Ca2Pt2Ga [C2/c], (110) surface by LDA -> surface formation energy 1.2 J m-2
Au2Ga2TeS3 [C2], (110) surface by r2SCAN (remark: perhaps lowered by a distortion) -> surface formation energy 0.2 J m-2
In8Rh(PF6)7F6 [P1, triclinic], (01-1) facet by r2SCAN -> surface formation energy 0.1 J m-2
ScAsTe [Pnma, orthorhombic], (101) facet by r²SCAN+rVV10 -> surface formation energy 0.7 J m-2
TbThC [R3m, rhombohedral], (10-17) facet by r²SCAN+D4 -> surface formation energy 1.1 J m-2
Ge3Sb4O12 [I-43d, cubic], (321) facet by r2SCAN (remark: may be polar) -> surface formation energy 0.9 J m-2
Ti5Si4 [Pnma, orthorhombic], (021) facet by PBEsol -> surface formation energy 2.2 J m-2
Ag2HgSnTe3S [Cm, monoclinic], (11-1) facet by r²SCAN+rVV10 -> surface formation energy 0.4 J m-2
phi-AgIn2, (211) facet by r2SCAN -> surface formation energy 0.6 J m-2
spiroffite (Mn2Te3O8), (110) facet by r²SCAN+rVV10 -> surface formation energy 0.5 J m-2
BiScS2 [C2/c, monoclinic], (30-1) facet by r²SCAN+rVV10 -> surface formation energy 0.6 J m-2
Mg2MoO4 [Pbca], (110) surface by r²SCAN+U -> surface formation energy 1.4 J m-2
Ba24MnSn7O40 [I-4, tetragonal], (100) facet by r2SCAN -> surface formation energy 0.8 J m-2
Ca3Al2O6 [P1, triclinic], (011) facet by r2SCAN -> surface formation energy 1.3 J m-2
Ca2AuN [Cmcm, orthorhombic], (001) facet by r2SCAN -> surface formation energy 0.7 J m-2
LaTaON2 [Fmmm, orthorhombic], (110) facet by r2SCAN -> surface formation energy 1.4 J m-2